Crystal & Case & Functional & Remark & Result \\
\hline
abstraction reaction SiH$_{3}$N(CH$_{3}$)$_{2}$ + F → SiH$_{3}$N(CH$_{2}$)(CH$_{3}$) + HF in the gas phase & - & PBE0-D3(BJ)//ωB97X-D3(BJ) & - & molar reaction enthalpy Δ$_{r}$H at T = 298 K -180.0 kJ mol⁻¹ \\
R-3c α-Ga$_{2}$O$_{3}$ with 1.56% Sn_Ga (Sn concentration 6.5×10²⁰ cm⁻³) & periodic array of neutral dopants, at the undoped r2SCAN lattice, no spin-orbit coupling & TASK on r²SCAN geometries & not checked against measurements & M$_{rms}$·V$_{cell}$ for dopant scattering of electrons (q = 0.59 Å⁻¹, states 1.04 eV from E$_{c}$) 140 eV Å³ \\
dissociation of adsorbed HCO into CH* and O* on Al-terminated NiAl(100) & - & rev-vdW-DF2 & - & C-O bond length in the transition state (breaking bond) 2.17 Å; magnitude of the imaginary frequency at the transition state in the rigid-slab approximation 315 cm⁻¹; net Bader charge of the adsorbate at the transition state -2.71 e; zero-point energy correction to the forward activation energy -0.06 eV \\
amorphous indium-gallium oxide (1:5 In:Ga) & O atom (bonded to 3 Ga; 2.62 Å from the defect) at an O vacancy holding one H (charge -1; as H on metal; the missing O was bonded to 3 Ga; nearest metals Ga at 2.0 Å, Ga at 2.2 Å, Ga at 2.2 Å, Ga at 3.4 Å and In at 3.5 Å) & r2SCAN meta-GGA & not checked against measurements; a learned potential made the glass; it may ionize in a larger cell; metals trap two of the electrons, and in HSE06 such forms are almost never as stable as charge +1; without the cell's charged background, about 0.2 eV higher per unit of positive charge; with the core hole its sign may differ & O 1s binding energy shift in the initial-state approximation, relative to the O mean in the pristine film 0.30 eV; initial-state O 1s core-level binding energy shift relative to the same atom in the defect-free structure 0.22 eV \\
amorphous indium-gallium oxide (1:1 In:Ga) & In atom (bonded to 5 O; 3.63 Å from the defect) at interstitial H (charge +1; as a hydroxyl; nearest metals Ga at 2.4 Å, In at 2.6 Å, In at 2.6 Å, In at 2.7 Å and In at 2.9 Å) & r2SCAN meta-GGA & not checked against measurements; a learned potential made the glass; without the cell's charged background, about 0.2 eV higher per unit of positive charge; with the core hole its sign may differ & In 1s binding energy shift in the initial-state approximation, relative to the In mean in the pristine film 0.23 eV; initial-state In 1s core-level binding energy shift relative to the same atom in the defect-free structure 0.18 eV \\
atomic F on F-precovered Rh(111) (9.9 F/nm²) & 1.01 nm² cell & rev-vdW-DF2 & - & net atoms-in-molecules (AIM) charge of the adsorbate -0.51 e; ΔΦ$_{ads}$ 0.11 eV; upper end of the adsorbate's harmonic vibrational spectrum 523 cm⁻¹ \\
V substituting for Si close to the interface of SiO$_{2}$ with the polar 4H-SiC surfaces & 1.3 Å into the 4H-SiC from interface 2, the C face, (000-1), of 4H-SiC against SiO2, at a site bonded to 4 C & HISS & one site in one model & trap energy E$_{T}$ − E$_{V}$ for the +1/0 transition, with E$_{V}$ of 4H-SiC 0.88 eV; trap energy E$_{T}$ − E$_{V}$ for the 0/-1 transition, with E$_{V}$ of 4H-SiC 2.22 eV \\
gaseous In(Me-amd) & name: (N,N'-dimethylacetamidinato)indium & binary-encounter-Bethe (BEB) theory on G0W0 levels//ωB97X-D3(BJ) & not checked against measurements & electron energy at the peak of the ionisation cross section 73 eV \\